DFT results

Cd3PbSe4 (space group Pm-3m) was studied in DFT (r2SCAN), where its volumetric mass density equals 7.258 g/cc, its average nearest-neighbor distance equals 2.908 Å, its lattice parameter a equals 5.817 Å, its average nearest-neighbor distance around Pb (CN = 6) equals 2.908 Å and its average nearest-neighbor distance around Cd (CN = 6) equals 2.908 Å.
Within DFT (r2SCAN), RbLi2PBr6 (space group R-3) is found to have a volumetric mass density of 3.195 g/cc, an average nearest-neighbor distance of 2.697 Å, a lattice parameter a of 6.696 Å, a lattice parameter c of 24.48 Å and a P-site bond length averaged over the 6 nearest neighbours of 2.589 Å.
Pt2GeSi (space group Cm) was studied in DFT-PBEsol, where its volumetric mass density equals 12.24 g/cc, its average nearest-neighbor distance equals 2.418 Å, its lattice parameter a equals 6.768 Å, its b equals 4.010 Å, its lattice parameter c equals 5.382 Å and its angle β between the conventional lattice vectors a and c equals 114.2 deg.
AsTeCl (space group P63mc) was studied in rev-vdW-DF2, where its volumetric mass density equals 4.874 g/cc, its average nearest-neighbor distance equals 2.789 Å, its lattice parameter a equals 3.914 Å and its Te-site bond length averaged over the 3 nearest neighbours equals 2.780 Å.